Calculated properties

[r2SCAN] MoSSe, sheet, +3% biaxial strain in its plane (remark: doubtful): electron affinity χ = 4.48 eV
[PET-OMat-S (machine-learned potential)] PdFe (P-3m1): softest optical mode frequency at q = 0 (negative if unstable) = -77.59 cm⁻¹
[PBEsol] ScZrRu3Ni3 (P-4m2): cell volume per atom = 13.7 Å3/atom
[PBE0@PBE] Li2HCl (R-3m), uniaxially strained by +3% along [1-100]: theoretical minimum direct energy gap = 5.637 eV
[PBEsol] Ti2N2O (Cmc21), uniaxially strained by +0.5% along [100]: E_strained − E_unstrained = 0.126 meV/atom, tension-positive uniaxial stress = 0.547 GPa
[PBEsol] Mg2GeSiN4 (Pc), under an applied pressure of 5 GPa: cell volume per atom = 10.9 Å3/atom
[PBEsol] GaAl5N3As3 (P3m1): heat of formation = -0.48 eV/atom
[PET-OMat-S (machine-learned potential)] La2CoIn5Ga5 (I-4m2): bulk modulus B = 43 GPa